Computed values

Q: What does r2SCAN+rVV10 give for MgCdSb2 in P21/c (temperature: 300)?
A: The r2SCAN Boltzmann-transport lattice thermal conductivity κ_l along the best-conducting direction at 300 K is 1.77 W/mK, the r2SCAN-BTE orientationally averaged lattice thermal conductivity at 300 K in the isotopically pure limit is 1.63 W/mK, the r2SCAN BTE 4ph share of heat-carrying phonon scattering at T = 300 K is 10.4 %, the κ-weighted median phonon MFP (r2SCAN, BTE, 300 K) is 92.3 nm, the lattice thermal conductivity along the a axis at 300 K from the Boltzmann transport equation with r2SCAN is 1.72 W/mK and the b-axis lattice thermal conductivity at 300 K from the Boltzmann transport equation with r2SCAN is 1.50 W/mK.

Task: estimate the r2SCAN result for Ta3NbC4 in Pm-3m.
Answer: bulk modulus B_0 334 GPa

Q: What does isotropic Eliashberg theory in PBEsol give for La₆MgIn in Fm-3m?
A: The superconducting transition temperature from isotropic Eliashberg theory is 6.3 K.

Q: What does HSE06 give for CaAs₂O₆ in P-31m?
A: The computed minimum direct band gap is 6.01 eV and the computed band gap in the presence of spin-orbit coupling is 5.71 eV.

Task: estimate the r2SCAN result for ZrCuSiAs-type LaZnAsO in P4/nmm (temperature: 300).
Answer: r2SCAN Boltzmann-transport lattice thermal conductivity κ_l along the best-conducting direction at 300 K 7.39 W/mK, r2SCAN-BTE orientationally averaged lattice thermal conductivity at 300 K in the isotopically pure limit 5.99 W/mK, r2SCAN BTE 4ph share of heat-carrying phonon scattering at T = 300 K 6.7 %, κ-weighted median phonon MFP (r2SCAN, BTE, 300 K) 20.2 nm, lattice thermal conductivity along the a axis at 300 K from the Boltzmann transport equation with r2SCAN 7.39 W/mK and b-axis lattice thermal conductivity at 300 K from the Boltzmann transport equation with r2SCAN 7.39 W/mK

Task: estimate the Boltzmann equation in PET-MAD, on a structure that the potential relaxed and DFT didn't result for LiTaO₂ in P6₃/mmc (temperature: 300).
Answer: relative weight of the Wigner coherence term in κ_lat at 300 K (BTE with an ML interatomic potential) 0.52 %, 4-phonon scattering normalised by total scattering for heat-transporting modes at 300 K (phonon Boltzmann equation, MLFF) 12.2 %, phonon mean-free-path at a normalised accumulated thermal conductivity of 0.5 at 300 K (Peierls–Boltzmann equation, ML interatomic potential) 34.5 nm, a-axis lattice thermal conductivity at 300 K (BTE, machine-learned potential) 29.30 W/mK, κ_L along b at 300 K (BTE, MLIP) 29.30 W/mK and c-axis lattice thermal conductivity at 300 K from the Boltzmann transport equation with a machine-learned potential 7.68 W/mK

Task: estimate the HSE06 result for MgGa₂GeN₄ in Cmc2₁.
Answer: computed minimum direct band gap 3.34 eV and computed band gap in the presence of spin-orbit coupling 3.34 eV

Q: What does r2SCAN+U give for YNi₂InO₇(110) in P4₁22 (spin-restricted)?
A: The surface energy per unit area is 2.2 J/m^2.